Simulation summary

Crystal  Symmetry  Case  Functional  Remark  Result
amorphous In-Ga-Zn oxide (In:Ga:Zn = 1:3:6)  -  Zn atom (bonded to 5 O; to 4 O without the defect; 3.68 Å from the defect) at an O vacancy holding one H (charge -1; as H on metal; the missing O was bonded to 1 Ga and 2 Zn; nearest metals Ga at 1.8 Å, Zn at 1.9 Å, Zn at 2.5 Å, Ga at 2.9 Å and Zn at 3.4 Å)  DFT-r2SCAN  such values missed their lab check; a learned potential made the glass; it may ionize in a larger cell; metals trap two of the electrons, and in HSE06 such forms are almost never as stable as charge +1  quadrupole coupling C_Q of ⁶⁷Zn 12.4 MHz; field-gradient asymmetry η 0.70
aqueous-phase attack of the HF2⁻ ion that cleaves the Si–N bond of SiF3-N(SiH3)2 (a cluster representing silicon nitride)  -  1 M etchant, 4 more waters treated explicitly, associative channel  ωB97M-V/SMD//B3LYP-D4  this method missed its lab check  Gibbs energy of the reactant complex relative to the separated reactants (25 °C) 21.8 kJ/mol; Gibbs energy of the first transition state relative to the separated reactants (Si-F forms, 25 °C) 23.0 kJ/mol; Gibbs energy of the first intermediate relative to the separated reactants (adduct, 25 °C) -26.7 kJ/mol; Gibbs energy of the second transition state relative to the separated reactants (Si-F forms and H transfer, 25 °C) 2.1 kJ/mol; Gibbs energy of the second intermediate relative to the separated reactants (adduct, 25 °C) -20.3 kJ/mol; Gibbs energy of the third transition state relative to the separated reactants (2 H transfers, 25 °C) -7.9 kJ/mol
amorphous Ga-Zn oxide (Ga:Zn = 1:2)  -  Ga atom (bonded to 4 O; 3.78 Å from the defect) at an O vacancy holding two H (charge +2; as one H on metal and a hydroxyl; the missing O was bonded to 4 Zn; nearest metals Zn at 1.8 Å, Zn at 1.9 Å, Zn at 2.1 Å, Zn at 2.4 Å and Zn at 3.4 Å)  DFT-r2SCAN  such values missed their lab check; a learned potential made the glass  quadrupole coupling C_Q of ⁷¹Ga 22.0 MHz; field-gradient asymmetry η 0.38
atomic C adsorbed on Mo(110) precovered with 10.7 F per nm²  -  1.12 nm² cell  r²SCAN+rVV10//rev-vdW-DF2  the same calculation in rev-vdW-DF2 missed its lab check on clean surfaces; the layer has a lower arrangement that the search missed  formation energy (against CH4(g) and H2(g)) 1.06 eV; change in adsorption energy from the clean surface (positive if weaker) 0.12 eV
aqueous-phase scission of the silicon–oxygen bond in Si(OSiH3)(OH)2-OSiH3 (a molecular model for SiO2) by H3PO4  -  no extra explicit H2O, [etchant] = 1 M, alternative associative pathway, not the lowest found  ωB97M-V/SMD//B3LYP-D4  this method missed its lab check  Gibbs energy barrier at 25 °C (largest rise from the reactants or any minimum reached first) 82.0 kJ/mol
oxidation of the Si-Si bond in the silicon cluster model Si(SiH3)(OH)2-SiH3 by H2O2 in aqueous solution  -  microsolvated by 2 additional H2O, c(etchant) = 1 mol/L, oxidation in multiple steps  ωB97M-V/SMD//B3LYP-D4  this method missed its lab check  gas-phase electronic part of the Gibbs energy barrier at 25 °C 15.0 kJ/mol; continuum solvation part of the Gibbs energy barrier at 25 °C 15.0 kJ/mol; zero-point part of the Gibbs energy barrier at 25 °C 2.5 kJ/mol; thermal enthalpy part of the Gibbs energy barrier at 25 °C -1.6 kJ/mol; entropic (-TΔS) part of the Gibbs energy barrier at 25 °C 53.7 kJ/mol
a-InGaZnO (In:Ga:Zn = 3:1:1)  -  In atom (bonded to 5 O; to 6 O without the defect; 3.93 Å from the defect) at an O vacancy holding one H (charge -1; as H on metal; the missing O was bonded to 3 In and 1 Ga; nearest metals Ga at 1.6 Å, In at 1.8 Å, In at 2.3 Å, In at 2.7 Å and In at 3.4 Å)  DFT-r2SCAN  such values missed their lab check, which had only other elements; a learned potential made the glass; metals trap two of the electrons, and in HSE06 such forms are almost never as stable as charge +1  quadrupole coupling C_Q of ¹¹⁵In 216 MHz; field-gradient asymmetry η 0.48
α-quartz germanium dioxide  P3_121  Si dopant on a Ge site, charge 0, C2 symmetry, local vibrational mode: the 10th highest of 10, in a phonon gap  DFT-r2SCAN  its lab check passed, but had no case like this  isotope shift of the harmonic wavenumber (³⁰Si in place of ²⁸Si at the defect's Si) -1.9 cm-1
bare Rh(111)  -  band of the symmetric Rh-C stretch of C bonded to O and three Rh (mixed with the motion of the slab's own bonds; one mode per cell) at the reacting site after the step Ni(CO)4 → Ni(CO)3* + CO*, 1.0 nm² cell  DFT-PBEsol  not checked against measurements; the product may have lower forms  infrared intensity (per cell, field normal to the surface) 0.1 km/mol
hexagonal gallium nitride  -  interstitial Mo, charge +2, spin 1, about Cs symmetry, nucleus: Ga with 4 N at 1.94 to 1.96 Å, 3.68 Å from the atom with the most spin, mean of 2 alike  r²SCAN on HSE06 geometries  the isotropic part lacks core polarization; in a test radical the isotropic part was over 25% off the all-electron value  isotropic ⁶⁹Ga hyperfine coupling a 33.7 MHz; axial ⁶⁹Ga hyperfine coupling b (A∥ = a + 2b) 1.85 MHz
silicon-I  -  Ge–Pt complex (Ge(Si)–Pt(Si)), N↑ − N↓ equivalent to 0 μB at q = 0 and 1 μB at q = -1  DD-r²SCAN  the spin is unsure; the pair isn't bound at some charges; such values missed their lab check  relaxation energy (charge 0, from the geometry of charge -1) 0.13 eV; Huang Rhys factor (charge 0, from the geometry of charge -1) 9.2; effective phonon energy (charge 0, along the 0/-1 configuration coordinate) 14 meV; relaxation energy (charge -1, from the geometry of charge 0) 0.13 eV; Huang Rhys factor (charge -1, from the geometry of charge 0) 12; effective phonon energy (charge -1, along the 0/-1 configuration coordinate) 11 meV
Ag diffusion along the coincidence interface of Cu(111) with β-Si3N4(0001)  -  9:1 coincidence cell, rotation angle 0°, Si3N4 strained by -0.3% and -0.3%  DFT-r2SCAN  this method missed its lab check; an idealized interface  segregation energy from its most stable site in bulk Cu (negative if bound) -0.29 eV
alpha-quartz silica  P3_221  Ga–Li complex (Ga(Si)–Li(i)), global-minimum configuration found for each charge state  DD-r²SCAN  not checked against measurements  lowest principal value of the elastic dipole (positive if it expands the crystal) (charge 0) 1.6 eV; middle principal value of the elastic dipole (positive if it expands the crystal) (charge 0) 2.0 eV; highest principal value of the elastic dipole (positive if it expands the crystal) (charge 0) 6.7 eV
an O vacancy near the interface of amorphous ZrO2 on amorphous SiO2  -  2.7 Å into the amorphous SiO2 from interface 2, at a site bonded to 2 Si, Fermi level at the VBM of amorphous ZrO2, against O2 molecules  DFT-r2SCAN  one site in one model; not checked against measurements  formation energy (charge 0) 5.86 eV
gas-phase addition reaction Ir[MeC(NMe)2](CO)2 + CH3OH → IrH[MeC(NMe)2](CH3O)(CO)2  -  Me-amd: N,N'-dimethylacetamidinate  ωB97X-D3(BJ)  a species has a lower, rearranged form  Hirshfeld charge on the Ir in the product 0.26 e
1L MoS2 with 2.9 Cl_S substitutions per nm²  -  recoil ejection of MoCl2 from the surface, outward normal recoil on the MoCl2 moiety as a whole, bridging ligands shared with neighbours included, surface coordination 4 Mo-S/4 Cl-Mo, Mo 1.90 Å down from the highest atom, 1.40 nm² surface cell, 0 K  DFT-r2SCAN  not checked against measurements  frozen-atom removal energy (to take neutral MoCl2 far away with every atom frozen) 9.84 eV